Calculated properties

When adsorbed atomic Li on Al/Li-terminated Al3Li(111) (L1_2 structure) (surface atoms displaced to the lowest-energy structure found in the as-cut cell) is calculated with PBEsol + transition-state theory with r2SCAN vibrations (remark: the same calculation in r2SCAN missed its lab check on pure metals' adatoms; this form of the face wouldn't be stable in equilibrium), the log10[D_d (cm²/s)] across [10-1] at T = 300 °C is -4.2.

We ran transition-state theory on optB88-vdW//r2SCAN+rVV10 on WCl5 adsorbed on a full inhibitor layer of acetic acid (bound by AcOH + OH* → C2H3O2* + H2O; 5.4 per nm²), less one molecule per cell, on OH-terminated amorphous Al2O3 (7.2 OH nm⁻²) (surface cell area 1.11 nm², p = 10 Pa) (remark: not checked against measurements; one patch of a glass that a learned potential made; the reference layer relaxed to a lower form; the slab has a lower form; with estimated vibrations) and found that its log10 of the equilibrium fractional coverage by the intact molecule at 400 °C, ignoring reactions is -2.6.

We ran rev-vdW-DF2 on crystalline TiCl4 (molecular solid, P21/c, 4 f.u. per primitive cell) and found that its density is 2.138 g/cm^3, its unique-axis cell parameter is 6.463 Å and its frequency of the lowest optical mode at the Γ point is 38 cm^-1.

When Al(CH3)ClF/RuAl(100) (Al-terminated) is calculated with detailed balance with unit sticking on rev-vdW-DF2 (remark: this method missed its lab check on binding energies), the base-10 logarithm of the desorption rate constant in s⁻¹ at 200 °C is -5.7, the base-10 logarithm of the desorption rate constant in s⁻¹ at 300 °C is -1.6 and the base-10 logarithm of the desorption rate constant in s⁻¹ at 400 °C is 1.3.

When the aqueous conversion of [Nb(C4H4O6)(OH)3(H2O)] (distorted octahedral, singlet, ligand bound by 1 alcohol O and 1 carboxyl O, protonated at alcohol O and carboxyl O) to [NbO(C4H5O6)(OH)2(H2O)] (octahedral, singlet, ligand bound by 1 alcohol O and 1 carboxyl O, protonated at alcohol O and carboxyl O ×2) (balanced by liquid water; ligand, in any protonation state: L-tartrate) is calculated with r2SCAN-D4/SMD//B3LYP-D4 with no outer waters (remark: not checked against measurements), the standard free energy change ΔG° at 25 °C is 23.2 kJ mol⁻¹.

We ran ωB97X-D3(BJ) on gaseous GeClBr2⁺ (singlet, cation of: dibromochlorogermyl radical) and found that its R_Ge–Cl is 2.047 Å, its distance from the germanium centre to a ligand bromine atom is 2.184 Å, its angle between two Ge–Br bonds is 122 ° and its Br-Ge-Cl bond angle is 119 °.

When gaseous [InF]2 is calculated with PBE0-D3(BJ), the central-atom-to-ligand In-F distance is 2.203 Å, the q_IAO of the central In is 0.61 e, the QTAIM charge on the central In is 0.82 e and the interatomic distance between the two central atoms is 3.532 Å.

When dissociative ionization of gaseous Mg(OAc) by electron impact yielding Mg⁺ + OAc + 2 e⁻ is calculated with B2GP-PLYP-D3(BJ)//ωB97X-D3(BJ) (remark: not checked against measurements), the 0 K thermochemical threshold energy is 11.18 eV.

We ran harmonic transition-state theory on RPBE//rev-vdW-DF2 on the loss of one I atom from adsorbed TiNI2 to the N/Ti-terminated TiN(100) surface, leaving TiNI* and I* (remark: the saddle has no imaginary mode on a rigid slab) and found that its 200 °C forward rate constant, log10(k/s⁻¹) is -1.7, its 300 °C forward rate constant, log10(k/s⁻¹) is 0.8, its 400 °C forward rate constant, log10(k/s⁻¹) is 2.5 and its log10(k_rev/s⁻¹) at 300 °C, per site at unit coverages is 7.3.

We ran r²SCAN on Si on N's site in wurtzite GaN (P63mc) (net spin 2 μB at charge +1 and 1 μB at charge 0) (remark: one charge is never the lowest (negative U); the same atoms are lower as another defect; this method missed its lab check) and found that its (+1/0) CTL above the VBM is 0.71 eV and its (+1/0) CTL below the CBM is 1.66 eV. Experiment gives GaN (P63mc) a defect level below the conduction band of 27 meV (for Si, donor, dilute limit) and a defect level below the conduction band of 30.2 meV (single crystal, for Si, donor, two-electron PL spectra).

When water attack on cluster-modeled SiO2 (SiF3-OSi(OH)3) with Si-O bond rupture in aqueous solution (associative pathway in pure water, 3 extra explicit H2O) is calculated with PBE0-D3(BJ)/SMD//B3LYP-D4 (remark: this method missed its lab check; in ωB97M-V/SMD it lies below a neighboring minimum, so is no barrier from that side), the Gibbs energy ΔG of transition state 2 (transfer of hydrogen) relative to the infinitely separated reactants at 25 °C is 2.0 kJ mol⁻¹.

We ran transition-state theory on HSE06-D3(BJ)//r2SCAN+rVV10 on the reaction O-H* + RuCpEt(CO)2 → O-Ru(C5H5)(CO)2* + C2H6 (RuCpEt(CO)2 = dicarbonyl(cyclopentadienyl)(ethyl)ruthenium) at a full inhibitor layer of acetic acid (bound by AcOH + OH* → C2H3O2* + H2O; 0.7 per nm²) on methylated amorphous SiO2 (a model of SiOCH), with 2.8 Si-CH3 and 1.4 OH per nm² (1.45 nm² cell, gas at 10 Pa) (remark: not checked against measurements; one patch of a glass that a learned potential made; the slab may have a lower form; with estimated vibrations) and found that its common logarithm of the forward reaction rate coefficient (per second, from the adsorbed state) at 250 °C is -9.5.

When a pair of neutral P and Sr atoms in vacuum (zero of energy at infinitely separated atoms, lowest electronic state obtained) is calculated with scalar-relativistic MP2 (remark: not checked against measurements; less sure, as one determinant describes the pair poorly), the interaction potential at an internuclear distance of 2.4 Å is -0.429 eV.

We ran r2SCAN+rVV10 on a substrate-free Hf0.5Zr0.5O2 film 8 cation layers thick, cut parallel to the (112) plane of the tetragonal P42/nmc crystal (indexed on a 3.6 × 3.6 × 5.2 Å cell, Hf and Zr in alternate planes, in-plane lattice relaxed, with areas as cut, bare) (remark: not checked against measurements; the film left that phase as it relaxed, and what it became depends on the search) and found that its surface excess energy per unit area relative to the parent crystal, averaged over both sides is 1.758 J/m2, its ΔE vs. bulk monoclinic (P21/c) is 597.9 meV per cation and its absolute electrostatic potential energy difference between the vacuum regions on either side of the slab is 0.00 eV.

We ran r2SCAN+rVV10 on a surface O atom (bonded to Ru, and to 2 Si of the adsorbate; 1.1 Å above the adsorbate-free surface's top heavy atom) beside reacted Si2H6 (split into 2 × SiH2 (on O and Ru) and 2 × H (on Ru)) on Ru(0001), with a quarter layer of O in hcp hollows (2×2) (coverage 0.99 per nm²) (remark: other products may be lower) and found that its bonded O–Ru distance is 2.35 Å and its length of the O-Si bond to the adsorbed species is 1.71 Å.

When gaseous SiH3(OMe) (name: methoxysilane) is calculated with ωB97M-V without VV10//ωB97X-D3(BJ) (remark: not checked against measurements), the average static electronic dipole polarizability is 6.71 Å³.